Simulation summary

Within RPBE//r2SCAN+rVV10, the reaction PH* → P* + H* (decomposition of an adsorbed fragment; the group's H moves to a surface Ge atom that is two bonds from its site) bridging the two atoms of one dimer (Ge and Ge) on otherwise clean germanium (001)-(2×1) surface (2.56 nm² cell) (remark: r2SCAN+rVV10 missed its lab check on barriers; other bonds change too; the surface rearranged as it relaxed) is found to have an activation barrier of 1.08 eV and a backward reaction barrier of 0.48 eV. Within ωB97M-V//r2SCAN+rVV10, the reaction O-Si(SiCl3)Cl2* + H2O → O-Si(SiCl3)Cl(OH)* + HCl (co-reactant's ligand exchange; following O-H* + Si2Cl6 → O-Si(SiCl3)Cl2* + HCl; the grafted Si is bonded to one O of the surface; SiCl3 = trichlorosilyl) on amorphous InGaZnO4 with 6.9 OH per nm² (1.16 nm² cell) (remark: r2SCAN+rVV10 missed its lab check on barriers; one patch of a glass that a learned potential made) is found to have a forward activation energy, maximum minimum-to-transition-state rise of 0.88 eV and a saddle-point energy relative to the separated reactants of 0.02 eV. Within HSE06-D3(BJ)//r2SCAN+rVV10, the reaction OH* + EtOH → OEt* + H2O (surface group's replacement) on hydroxylated β-Ga₂O₃(010) surface (5.8 terminal OH nm⁻², 5.8 bridging OH nm⁻²) (1.37 nm² cell) (remark: not checked against measurements; the barrier may be largely the molecule's release from another site) is found to have an activation barrier relative to the adsorbed state of 0.69 eV, a saddle-point energy relative to the separated reactants of -0.26 eV, an energy barrier of the reverse surface reaction, from adsorbed products of 0.42 eV and an overall energy barrier including desorption (largest rise from any state to a later one) of 0.85 eV. Within rev-vdW-DF2//r2SCAN+rVV10, the etch step (*O)SiF3 + FNO(g) → *ONO + SiF4(g) (FNO breaking the last Si-O back bond; once the site has reacted with 2 HF) on amorphous SiO₂ surface with 4.1 fluorine atoms per square nanometer (at the Si that starts bonded to F at 1.56, F at 1.57, F at 1.57 and O at 1.60 Å, whose 1.60 Å bond breaks, 1.45 nm² cell) (remark: r2SCAN+rVV10 missed its lab check on barriers; a lower path may exist; one patch of a glass that a learned potential made; one site of one small amorphous model; the surface is metastable, as it has a lower form) is found to have an activation barrier relative to the adsorbed reactants of 0.60 eV, a relative TS energy (separated reactants = 0) of 0.21 eV and a backward activation energy Ea,b (adsorbed products as reference) of 0.10 eV. The reaction GaCH3(g) + NH2* → NH(GaH(CH3))* (insertion in a surface bond) at a surface In atom on InN(0001) with H background coverage around the reaction site (H on three top atoms in four, a neighbouring In bears H, 1.30 nm² cell) was studied in HSE06-D3(BJ)//r2SCAN+rVV10 (remark: not checked against measurements; its electronic state is in doubt; the path was followed in a higher electronic state; the surface has already gained unpaired spins; the surface rearranged as it relaxed), where its activation barrier relative to the adsorbed state equals 1.64 eV. Within rev-vdW-DF2//r2SCAN+rVV10, the ligand transfer F* + In(CH3)3 → CH3* + InF(CH3)2, which hands CH3 to a top Al atom (originally bonded to 3 O and 3 F) on fluorinated α-Al₂O₃(0001) with 15.3 F/nm² (1.37 nm² cell) (remark: r2SCAN+rVV10 missed its lab check on barriers) is found to have an activation barrier relative to the adsorbed state of 1.37 eV, a transition-state energy vs. reactants at infinite separation of 1.01 eV, a transition-state energy relative to the adsorbed products of 0.76 eV and an overall barrier including desorption (largest rise from any state to a later one) of 1.89 eV. Within rev-vdW-DF2//r2SCAN+rVV10, the etch step (*N)2(*NH)Si(NH2) + HF(g) + NH3(g) → (*N)2SiF(NH2)···*NH2 + NH3(g) (HF adding across the Si-N back bond (to *NH), with NH3 as the proton's relay) on amorphous Si3N4 with 4.3 NH2 and 4.3 NH per nm² (at the Si that starts bonded to N at 1.71, N at 1.71, N at 1.81 and N at 1.85 Å, 1.16 nm² cell) (remark: r2SCAN+rVV10 missed its lab check on barriers; a higher saddle may lie on the way; a lower path may exist; its edge-sharing tetrahedra may be unusually reactive; one patch of a glass that a learned potential made; one site of one small amorphous model; other bonds change too; the saddle covers only a later part of the step; the surface is metastable, as it has a lower form) is found to have an activation barrier relative to the adsorbed reactants of 0.88 eV and a relative TS energy (separated reactants = 0) of -0.66 eV. Within RPBE//r2SCAN+rVV10, the reaction Mg(C5H5)2(g) → MgC5H5* + C5H5* (dissociative adsorption; MgC5H5 goes to the Al atom and C5H5 to the N atom) at two top atoms that face each other across a trough (bare Al and bare N) on AlN(10-10) surface without adsorbates (1.23 nm² cell) (remark: r2SCAN+rVV10 missed its lab check on barriers; a higher saddle may lie on the way; a lower path may exist; crowded by its periodic images; the saddle covers only part of the step) is found to have an activation barrier relative to the adsorbed state of 3.28 eV and a saddle-point energy relative to the separated reactants of 1.89 eV. The reaction OH* + NH3 → NH2* + H2O (surface group's replacement) on hydroxylated hexagonal-phase La₂O₃ (0001) (OH coverage = 10.0 nm⁻²) (1.20 nm² cell) was studied in HSE06-D3(BJ)//r2SCAN+rVV10 (remark: not checked against measurements; a higher saddle may lie on the way; a lower path may exist; the product isn't quite the equation's; the saddle covers only a later part of the step), where its activation barrier relative to the adsorbed state equals 1.31 eV and its saddle-point energy relative to the separated reactants equals 0.71 eV. The reaction O-H* + AlCl3 → O-AlCl2* + HCl (first ligand exchange) on hydroxylated monoclinic ZrO2(-111), with 4.5 bridging OH per nm² (1.33 nm² cell) was studied in rev-vdW-DF2//r2SCAN+rVV10 (remark: r2SCAN+rVV10 missed its lab check on barriers; no saddle was found), where its energy barrier relative to the adsorbed reactants equals 1.41 eV. Within rev-vdW-DF2 on r2SCAN+rVV10 geometries, the reaction Si-Si + HCl → Si-Cl + H-Si of one molecule with one Si-Si bond in hydrogenated amorphous silicon (a-Si:H) containing 10% hydrogen (H₁₂Si₁₀₈ supercell) (at one 2.29 Å bond picked as typical, with the attacked Si bonded to 1 H and 3 Si, and the leaving Si to 4 Si at angles of 103°, 113° and 123° to the bond) (remark: barely checked against measurements; a learned potential made the glass; probably about 0.2 eV too low, to judge by coupled cluster on molecules; the attacked bond doesn't fully break) is found to have a reaction barrier measured from the molecule's most stable state beside the bond of 0.09 eV. The reaction ZnEt* → Zn* + Et* (further dissociation; following ZnEt2 → ZnEt* + Et*; the grafted Zn is bonded to three W of the surface) on bare W(110) (1.13 nm² cell) was studied in RPBE//r2SCAN+rVV10 (remark: not checked against measurements; the saddle may be that of another motion), where its activation barrier equals 0.73 eV and its backward reaction barrier equals 0.26 eV. The etch step H2O2(g) → H2O (near the surface, with no covalent bond to it) + O (on the site's neighbour Si and a further Si), with the surface's Si-Si parted (the first reaction of H2O2 near the Si-Si back bond of (*Si)2(*SiH)SiH; biaxially strained by -2%) on H-terminated Si(100)-(2×1) (one H per dimer atom) (1.14 nm² cell) was studied in RPBE//r2SCAN+rVV10 (remark: r2SCAN+rVV10 missed its lab check on barriers; another bond may react more easily), where its activation barrier relative to the adsorbed reactants equals 0.82 eV, its relative TS energy (separated reactants = 0) equals 0.98 eV and its overall reaction barrier, taken as the greatest climb from any state to one after it equals 0.98 eV. Within HSE06-D3(BJ)//r2SCAN+rVV10, the etch step H2O2(g) → H2O (near the surface, with no covalent bond to it) + O (on a further Ge and its neighbour Si), with the surface's Ge-Si parted (the first reaction of H2O2 near the Si-Si back bond of (*GeH)(*Si)2SiH) on Si₀.₅Ge₀.₅(100)-(2×1):H (one H per dimer atom) (near the site: one Si that starts bonded to Si at 2.35, Ge at 2.38, Ge at 2.40 and Ge at 2.41 Å, 1.22 nm² cell) (remark: r2SCAN+rVV10 missed its lab check on barriers; a structure isn't fully relaxed; another bond may react more easily; one random arrangement of the alloy) is found to have an activation barrier relative to the adsorbed reactants of 1.04 eV, a relative TS energy (separated reactants = 0) of 0.76 eV, a ΔE‡_rev of 2.57 eV and an overall reaction barrier, taken as the greatest climb from any state to one after it of 1.04 eV. The etch step F2(g) → F (on 1 Hf) + F (on 2 Hf), with the surface's O-Hf and O-O formed, and Hf-O parted (F2 breaking its F-F bond) on unmodified (-111) face of monoclinic-phase HfO₂ (1.31 nm² cell) was studied in r2SCAN+rVV10 (remark: not checked against measurements; no saddle was found), where its ETS − EIS equals 0.00 eV. The reaction CH3* + H* → CH4(g) (recombinative desorption) at two bonded surface atoms (Ga-CH3 and As-H) on otherwise bare GaAs(110) surface under −3.0% biaxial strain (1.27 nm² cell) was studied in rev-vdW-DF2//r2SCAN+rVV10 (remark: r2SCAN+rVV10 missed its lab check on barriers; a higher saddle may lie on the way), where its activation barrier equals 1.40 eV and its energy barrier of the reverse surface reaction, from adsorbed products equals 1.90 eV. Within HSE06-D3(BJ)//r2SCAN+rVV10, the reaction N2H4(g) + H* → N2H3* + H2(g) (exchange with a surface group; the molecule's H atom bonds to the surface group's H atom, and the rest of the molecule stays on the surface) at a surface Ga atom on otherwise uncovered GaN(11-20) (1.14 nm² cell) (remark: not checked against measurements) is found to have an energy barrier relative to the adsorbed reactants of 1.79 eV, a relative energy of the TS (separated reactants = 0) of -0.24 eV and a reverse energy barrier from the product state before desorption of 0.55 eV. The reaction AlMe3 → AlMe2* + Me* (dissociative adsorption) on Co(0001) surface, no adsorbates or surface termination groups (0.84 nm² cell) was studied in RPBE//r2SCAN+rVV10 (remark: r2SCAN+rVV10 missed its lab check on barriers; a barrierless path may exist; other bonds change too), where its Ea from the start of the path equals 0.18 eV, its saddle-point energy relative to the separated reactants equals 0.13 eV and its backward reaction barrier equals 0.77 eV. Within ωB97M-V//r2SCAN+rVV10, the reaction Br* + H* → HBr(g) (recombinative desorption) at the two atoms of one dimer (C-Br and C-H) on diamond(001)-2×1 with H on all other surface sites (1.01 nm² cell) (remark: r2SCAN+rVV10 missed its lab check on barriers; a higher saddle may lie on the way; a lower path may exist; the products lie above the transition state; the saddle covers only part of the step; the saddle may be that of another motion; the surface rearranged as it relaxed) is found to have an activation barrier of 3.03 eV and an overall energy barrier including desorption (largest rise from any state to a later one) of 3.36 eV. Within RPBE//r2SCAN+rVV10, the ligand transfer F* + AlCl(CH3)2 → CH3* + AlFCl(CH3), which hands CH3 to a top Mg atom (originally bonded to 5 F) on (110) MgF₂ (1.58 nm² cell) (remark: r2SCAN+rVV10 missed its lab check on barriers; a higher saddle may lie on the way; a lower path may exist; the barrier may be largely the molecule's release from another site; the saddle may be that of another motion) is found to have an activation barrier relative to the adsorbed state of 1.88 eV, a transition-state energy vs. reactants at infinite separation of 1.01 eV and a transition-state energy relative to the adsorbed products of 0.42 eV. Within RPBE//r2SCAN+rVV10, the ligand transfer F* + HCl → Cl* + HF, which hands Cl to the added Ga atom (originally bonded to 6 F) on GaF₃(01-12) with a single GaF₃ unit added (2.01 nm² cell) (remark: r2SCAN+rVV10 missed its lab check on barriers; a barrierless path may exist; a surface atom is also pulled from its site; the saddle may be that of another motion) is found to have an activation barrier relative to the adsorbed state of 0.52 eV, a transition-state energy vs. reactants at infinite separation of 0.53 eV and a transition-state energy relative to the adsorbed products of 1.80 eV. Within RPBE//r2SCAN+rVV10, the reaction O-H* + AlCl3 → O-AlCl2* + HCl (first ligand exchange) on a-Ta₂O₅ with 4.7 OH/nm² (1.27 nm² cell) (remark: r2SCAN+rVV10 missed its lab check on barriers; a higher saddle may lie on the way; one patch of a glass that a learned potential made; other bonds change too) is found to have an activation barrier relative to the adsorbed state of 1.13 eV. Within rev-vdW-DF2//r2SCAN+rVV10, the reaction H* + H* → H2(g) (recombinative desorption) at two top atoms that face each other across a trough (Ga-H and Sb-H) on otherwise clean GaSb(110) (1.58 nm² cell) (remark: r2SCAN+rVV10 missed its lab check on barriers) is found to have an activation barrier of 0.51 eV and an energy barrier of the reverse surface reaction, from adsorbed products of 1.03 eV. The etch step SOCl2(g) → Cl (on 4 Sr) + SOCl (on 1 O and 3 Sr), with the surface's Ti-O, Sr-O, Sr-O and Sr-O parted (SOCl2 breaking its S-Cl bond) on bare (001) face of tetragonal-phase SrTiO₃, terminated by a SrO plane (1.21 nm² cell) was studied in RPBE//r2SCAN+rVV10 (remark: not checked against measurements; a higher saddle may lie on the way; a lower path may exist; the path starts from an adduct; the saddle covers only a later part of the step; the saddle may be that of another motion), where its ETS − EIS equals -0.11 eV, its transition-state energy vs. reactants at infinite separation equals -3.30 eV and its overall activation barrier (maximum energy increase from any state to a subsequent one) equals 0.00 eV.